| formula | symmetry | case | method | remark | result |
|---|---|---|---|---|---|
| RbZnInBr6 | P312 | - | r2SCAN+D3(BJ)-ATM | without LO-TO splitting | highest Γ-point phonon frequency 198 cm⁻¹ |
| Ga₂Ge | C2/m, monoclinic | - | PET-OMAD-S (machine-learned potential) | - | bulk modulus B 61 GPa |
| Ti₃MoAl₂ | P-3m1, trigonal | - | r²SCAN | - | ρλ figure of merit for c-axis transport 47.82 10⁻¹⁶ Ω m² |
| SrPbSeO6 | P312 | - | SCAN0 | - | calculated electronic band gap 4.03 eV |
| IrCu₂Ga | P4/mmm, tetragonal | - | GGA-PBEsol | - | density of states within about 0.2 eV of the Fermi energy 0.299 states/eV per atom; average v_F 6.035 10⁵ m/s; polycrystalline shear modulus in the Voigt-Reuss-Hill approximation 81.89 GPa; Hill Young's modulus E_H 216.9 GPa; elastic stiffness coefficient c11 282.0 GPa; elastic stiffness coefficient c12 193.4 GPa |
| CsK₂AsO₄ | I-42m, tetragonal | - | r²SCAN | - | mean atomic volume 20.1 A^3/atom |
| SrNi2Si2N | Fmmm | - | HSE | - | density of states within about 0.4 eV of the Fermi energy 0.258 states/eV per atom |
| Ba₂AsPS₆ | R3, rhombohedral | - | HSE06+D3(BJ) | - | formation enthalpy -1.33 eV/atom |
| Cu3Au-type Pt₃In | - | - | r2SCAN+SOC | - | density of states within about 0.2 eV of the Fermi energy 0.694 states/eV per atom; average v_F 3.597 10⁵ m/s |
| Ti3MoRu2 | P4/mmm | on the lattice of Zr3MoRu2 | TM | - | density of states within about 0.2 eV of the Fermi energy 0.825 states/eV per atom |
| Ba₂AuO₂Cl | R-3m, rhombohedral | - | r²SCAN | doubtful: it includes the strain energy of another functional's geometry | formation enthalpy -2.32 eV/atom |
| CuAu2NiIn | P3m1 | - | DFT-LDA | - | density of states within about 0.2 eV of the Fermi energy 0.550 states/eV per atom |
| ZrTiSe4 | P2/m | - | rVV10 | - | density of states within about 0.2 eV of the Fermi energy 0.213 states/eV per atom |
| CaMnF6 | R-3 | - | HISS | - | mean atomic volume 15.8 A^3/atom |
| Li2Cd2PSb | R3m | - | GGA-PBEsol | - | mean atomic volume 21.2 A^3/atom |
| TiAu2Cu | P4/mmm | - | GGA-PBEsol | - | elastic stiffness coefficient c12 144.7 GPa; elastic stiffness coefficient c13 164.1 GPa; elastic stiffness coefficient c33 180.1 GPa; elastic stiffness coefficient c44 93.74 GPa; largest on-site spin moment 0.504 μ_B; isotropic Poisson ratio (VRH) 0.401 |